Sc₅MgOs₄ (P4/m, no. 83) by GGA-PBEsol => calculated density 9.89 g/cm³, density of states at the Fermi level 0.60 per eV per atom
TiRuTe (F4̄3m, no. 216) by r²SCAN => calculated density 8.08 g/cm³, E_hull (compound itself excluded from the hull) 40 meV/atom, cohesion energy 5.10 eV/atom
Mg4NiO5 (P63/mmc) by r2SCAN+U => calculated density 4.22 g/cm³, E_hull (compound itself excluded from the hull) 43 meV/atom
Os4Ga2Al2Ge3 (P-4c2) by r²SCAN => calculated density 11.98 g/cm³, E_hull (compound itself excluded from the hull) 38 meV/atom, cohesion energy 5.41 eV/atom
Ni₂GaGe (Pmm2, no. 25) by r²SCAN => calculated density 7.80 g/cm³, E_hull (compound itself excluded from the hull) -7 meV/atom, cohesion energy 4.33 eV/atom, density of states at the Fermi level 0.50 per eV per atom
BaNb₂O₄ (Pmmn, no. 59) by r2SCAN+rVV10 => calculated density 6.48 g/cm³, E_hull (compound itself excluded from the hull) 54 meV/atom, cohesion energy 6.78 eV/atom
CuAlOSe (P4/nmm, no. 129) by r²SCAN => calculated density 5.68 g/cm³, E_hull (compound itself excluded from the hull) 447 meV/atom, cohesion energy 4.44 eV/atom, density of states at the Fermi level 0.22 per eV per atom
corundum-type Mg4Ta2O9 (P-3c1) by r²SCAN => calculated density 6.20 g/cm³, E_hull (compound itself excluded from the hull) -24 meV/atom, cohesion energy 6.32 eV/atom
CaRe4BeB3 (P2) by r²SCAN => calculated density 11.67 g/cm³, cohesion energy 6.32 eV/atom, density of states at the Fermi level 0.322 per eV per atom
MgSiN₂ (P4₁2₁2, no. 92) by r2SCAN+rVV10 => calculated density 3.09 g/cm³, E_hull (compound itself excluded from the hull) 28 meV/atom, cohesion energy 5.45 eV/atom [experimental value: MgSiN2 (Pna21): density = 3.12 g/cm³ (X-ray density, X-ray powder diffraction)]
HfTiO₄ (I4₁/amd, no. 141) by r²SCAN => calculated density 6.62 g/cm³, E_hull (compound itself excluded from the hull) 108 meV/atom, cohesion energy 7.19 eV/atom [experimental value: HfTiO4 (Pbcn): density = 7.21 g/cm³]
Li₄Zn₂P₂S (P3̄m1, no. 164) by r2SCAN+D4 => calculated density 2.98 g/cm³
CsCuO (I4₁/acd, no. 142) by r2SCAN+U => calculated density 4.90 g/cm³, E_hull (compound itself excluded from the hull) 35 meV/atom
NaNiVO4 (R-3) by r²SCAN => calculated density 3.50 g/cm³, E_hull (compound itself excluded from the hull) -3 meV/atom, cohesion energy 5.23 eV/atom
V5MoN6 (P-62m) by r²SCAN => calculated density 6.87 g/cm³, E_hull (compound itself excluded from the hull) -11 meV/atom, cohesion energy 6.04 eV/atom, density of states at the Fermi level 0.18 per eV per atom
CsNaY₃(O₂)F₉ (Ama2, no. 40) by r2SCAN+rVV10 => calculated density 4.18 g/cm³, cohesion energy 5.56 eV/atom